Within derived from the RPA on formation and cohesion (on PBEsol's orbitals), Li9Ge2 in P-1 is found to have a formation energy per Li atom by the RPA of -0.34 eV.